crystal	symmetry	case	theory	remark	volume [Å³/atom]
Al2B3P4Sb	#160	-	r²SCAN+SOC	-	16.5
LaYMo2N6	#38	-	PBEsol	-	14.0
beta-BaHfP2O8	-	-0.75% biaxial strain in the (0001) plane	PBEsol	-	14.7
AlSiS3	#12	-	PET-MAD-S 1.6+D3(BJ) (machine-learned potential)	doubtful: it relaxed to a cell whose proportions differ from the given one's by over 8%	19.6
PbAt2	#186	+1.2% uniaxial strain along [11-20]	LDA	-	41.7
Ag5Pt	Pmmm	-	BEEF-vdW	-	18.0
NaTe	#2	-	r²SCAN	-	35.4
Y2IrAgC	#123	-	HSE06	-	19.3
BaBi2B2O7	R32	-	MS-PBEl	-	14.9
KSrI3	#63	-	MS-B86bl	-	48.9
YbNi2Si2	#139	-	HSE06	-	15.0
LaRh2Si2N	#139	-	LDA	-	15.4